Simulation summary

Within DFT-HSE06, a substitutional silicon impurity at the gold site in Au2Nb in P6/mmm (1 in 18) (remark: doubtful) is found to have an energy of substitution of 0.63 eV.
Within DFT-PBEsol, a neutral platinum monovacancy in Ga4Pd3Pt in R3 (32-atom cell) is found to have a N(E) within ~0.4 eV of EF of 0.289 states/eV per atom.
A neutral silver monovacancy in AgAs4GeSn2 in I-42m (32-atom cell, from the pure elements) was studied in mBEEF (remark: doubtful: it includes the strain energy of another functional's geometry), where its E_form equals 0.01 eV.
Within DFT-r2SCAN, MgNi in P63/mmc is found to have a lattice parameter a of 4.994 angstrom, a unit cell dimension c of 7.923 angstrom, a density of 4.833 g/cm³, a mean nearest-neighbor separation of 2.539 angstrom and a minimum nearest-neighbour distance of 2.358 angstrom.
Within DFT (LDA), Bi3Zr4 in I-43d is found to have a N(E) within ~0.4 eV of EF of 0.826 states/eV per atom.
Within DFT-HSE06, CuFrO in Cmcm is found to have a V/N of 28.1 Å^3/atom.
Within HSEsol, a sheet of WMoS3Se in C2/m (2 layers) is found to have a computed VBM–CBM gap of 1.75 eV.
Within DFT-PBEsol, a substitutional sulfur impurity at the oxygen site (site 2 of 3) in Ba2O5Sc2 in Pbam (1 in 20) is found to have an energy of substitution of 3.17 eV.
Within DFT-PBEsol, Ti substituting for Nb (site 1 of 3) in Nb10Ga6C in P-31m (1 in 30) is found to have a N(E) within ~0.4 eV of EF of 0.588 states/eV per atom.
AgGaHg2Te4 in I-42m was studied in B3LYP, where its computed width of the largest electronic gap close to EF equals 0.711 eV and its computed energy gap between occupied and unoccupied states equals 0.711 eV.
Within DFT-r2SCAN, the GaPt3Sc4(11-20) surface in R-3m (6.9 Å film) is found to have a mean nearest-neighbor separation of 2.741 angstrom, a geometric slab thickness excluding atomic radii of 5.084 angstrom and a minimum nearest-neighbour distance of 2.606 angstrom.
A substitutional chromium impurity at the magnesium site (site 1 of 2) in Mg3O8V2 in Cmce (1 in 6) was studied in DFT-r2SCAN, where its lattice parameter a equals 5.981 angstrom, its lattice constant b equals 11.47 angstrom, its unit cell dimension c equals 8.273 angstrom, its average bond length at the dopant site (6 nearest neighbors) equals 2.025 angstrom and its volume change per atom equals -0.705 %.
A neutral germanium monovacancy (next to 5 Ge, 3 Mo and 2 Ti) in Ge4MoTi in C2/m (36-atom cell) was studied in DFT-r2SCAN, where its N(E) within ~0.4 eV of EF equals 0.459 states/eV per atom.
A neutral Ba vacancy (site 1 of 2) in Ba2BiNbO6 in R3 (30-atom cell, from the pure elements) was studied in MACE-MPA-0 (machine-learned potential), where its E_form equals 5.16 eV.
As2GaIn2P in Pm was studied in DFT-r2SCAN, where its lattice parameter a equals 7.213 angstrom, its lattice constant b equals 4.168 angstrom and its unit cell dimension c equals 10.24 angstrom.
Within SOGGA, a substitutional platinum impurity at the nickel site in Fe3Ni in Pm-3n (12.5% Pt) is found to have a N(E) within ~0.4 eV of EF of 1.041 states/eV per atom, a spin polarization near the Fermi level of -38.80 %, a total spin magnetic moment of the cell of 65.38 μB and a largest atomic spin magnetic moment of 2.490 μB.
Within r2SCAN+D3(BJ), a sheet of Ni2AsSe2 in P63/mmc (4 layers) is found to have a work function Φ of 5.35 eV.
Within DFT-HSE06, a substitutional chromium impurity at the germanium site in GeLa2MgO6 in R-3 (1 in 4) is found to have a computed energy gap between occupied and unoccupied states of 2.717 eV, a total spin magnetic moment of the cell of 2 μB and a largest atomic spin magnetic moment of 1.952 μB.
Within rVV10, a neutral tellurium monovacancy in SeSnTeZn in Cm (36-atom cell) is found to have a N(E) within ~0.4 eV of EF of 0.101 states/eV per atom.
A substitutional europium impurity at the barium site in cubic BaSi2 (1 in 8) was studied in DFT-HSE06, where its computed width of the largest electronic gap close to EF equals 0.399 eV, its computed energy gap between occupied and unoccupied states equals 0.399 eV, its total spin magnetic moment of the cell equals 7 μB and its largest atomic spin magnetic moment equals 6.720 μB. In the lab, undoped BaSi2 (phase not stated) shows a band gap of 1.3 eV (indirect, approximate).
Within DFT (LDA), a neutral S-on-Hf antisite in HfNbPtS6 in P3m1 (36-atom cell, from the pure elements) (remark: doubtful: it includes the strain energy of another functional's geometry) is found to have an E_form of 6.15 eV.
A substitutional zinc impurity at the chromium site in Cl6CrNaRb2 in Fm-3m (1 in 4) was studied in DFT-r2SCAN (remark: doubtful: it includes the strain energy of another functional's geometry), where its energy of substitution equals 2.91 eV.
Within HISS, Ti3Si5C8 in Pm is found to have a computed width of the largest electronic gap close to EF of 2.099 eV and a computed energy gap between occupied and unoccupied states of 2.099 eV.
Within DFT-PBEsol, the GaIn4Ti5(101) surface in P4/mmm (11.6 Å film) is found to have a N(E) within ~0.2 eV of EF of 0.939 states/eV per atom.